First-principles data

## BeHo5S4 in No. 87
isotropic Eliashberg theory in r²SCAN results
isotropic Eliashberg T_c (r2SCAN): 0.0 K

## Mo2Si in P-31m
isotropic Eliashberg theory in r²SCAN results
isotropic Eliashberg T_c (r2SCAN): 0.2 K

## Hf5TiC5 in C2/m
isotropic Eliashberg theory in r²SCAN results
isotropic Eliashberg T_c (r2SCAN): 0.3 K

## Hf3N4Zr in No. 221
isotropic Eliashberg theory in r²SCAN results
isotropic Eliashberg T_c (r2SCAN): 12.8 K

## Al5Pt3Tb2 in No. 36
isotropic Eliashberg theory in r²SCAN results
isotropic Eliashberg T_c (r2SCAN): 1.0 K

## Ni2Sc3Zn3 in No. 189
isotropic Eliashberg theory in r²SCAN results
isotropic Eliashberg T_c (r2SCAN): 2.3 K

## α-MgPd3 in No. 139
isotropic Eliashberg theory in r²SCAN results
isotropic Eliashberg T_c (r2SCAN): 0.0 K

## InN3Zr4 in No. 194
isotropic Eliashberg theory in r²SCAN results
isotropic Eliashberg T_c (r2SCAN): 0.2 K

## ScHf2N3 in P-3m1
isotropic Eliashberg theory in r²SCAN results
isotropic Eliashberg T_c (r2SCAN): 4.1 K

## AsS4Y5 in No. 71
isotropic Eliashberg theory in r²SCAN results
isotropic Eliashberg T_c (r2SCAN): 2.0 K

## C4Hf4Zr in No. 12
isotropic Eliashberg theory in r²SCAN results
isotropic Eliashberg T_c (r2SCAN): 0.0 K

## LaPt2B2C in I4/mmm
isotropic Eliashberg theory in r²SCAN results
isotropic Eliashberg T_c (r2SCAN): 9.7 K
measured: superconducting temperature = 10 K (LuNi2B2C type)

## Ti4AlN2 in Cmcm
isotropic Eliashberg theory in r²SCAN results
isotropic Eliashberg T_c (r2SCAN): 0.2 K

## HfZn4Zr5 in No. 99
isotropic Eliashberg theory in r²SCAN results
isotropic Eliashberg T_c (r2SCAN): 0.1 K

## Ge2LaTc2 in No. 12
isotropic Eliashberg theory in r²SCAN results
isotropic Eliashberg T_c (r2SCAN): 0.7 K

## MgPd5 in No. 155
isotropic Eliashberg theory in r²SCAN results
isotropic Eliashberg T_c (r2SCAN): 0.0 K

## LiPd3In4 in Im-3m
isotropic Eliashberg theory in r²SCAN results
isotropic Eliashberg T_c (r2SCAN): 0.8 K

## CoTa2 in No. 140
isotropic Eliashberg theory in r²SCAN results
isotropic Eliashberg T_c (r2SCAN): 1.6 K
measured: superconducting temperature = 0.82 K (C16)

## niobium hemicarbide in No. 164
isotropic Eliashberg theory in r²SCAN results
isotropic Eliashberg T_c (r2SCAN): 0.0 K